First-principles data

Co₂NiTa [P4/mmm, #123] / PBEsol+SOC / net magnetic moment 0.19 μB per atom
MnRu₂ [P3̄m1, #164] / TM (remark: not the ground state) / net magnetic moment 1.00 μB per atom
PdPtFe₃Mn [Pmm2, #25] / TM (remark: doubtful: the cells may be in different spin or electronic states, so their differences needn't come from the stated change) / net magnetic moment 2.04 μB per atom
CoV₄Nb [F4̄3m, #216] / PBEsol / net magnetic moment 0.25 μB per atom
Ni₄Pt₃Co [Imm2, #44], +2% (100) biaxial strain / LDA (VWN) / net magnetic moment 0.69 μB per atom
ε-triiron nitride, two-up, two-down spin sequence / vdW-DF2 / net magnetic moment 0.00 μB per atom [expt.: Fe3N (ε, P6322): saturation moment per atom 1.5 μB]
Pt₅Co₃Ti [Imm2, #44] / OFR2 / net magnetic moment 0.62 μB per atom
CoCa₂PO₆ [Fm3̄m, #225] / MS-B86bl / net magnetic moment 0.40 μB per atom
PdMnP [P6̄2m, #189], ++− spin pattern / LDA / net magnetic moment 0.26 μB per atom
NiCo₂Fe₅ [I4/mmm, #139] / PBEsol / net magnetic moment 2.17 μB per atom
BaReF6 [R-3] / LDA / net magnetic moment 0.38 μB per atom
TiMnCl₆ [R3̄, #148], [112̄0]–[0001] shear strain: +3.38% / PBEsol / net magnetic moment 0.62 μB per atom